First-principles data

Li3PS3O (space group Cm, #8); TASK; CBM effective mass: 1.03 mₑ
Cd2SeTe (space group Cm), (010) surface, 11.1 Å film; MS-B86bl; CBM depth below vacuum: 3.87 eV
tetragonal LiYF4, (001)-oriented surface, 8.0 Å thick film; HISS; CBM depth below vacuum: 1.23 eV
iridium oxide (IrO2) (space group P42/mnm, #136), substitutional arsenic impurity at the oxygen site, 1 of 16 replaced; PBEsol; near-Fermi-level density of states (DOS, window half-width ≈ 0.4 eV): 0.461 states/eV per atom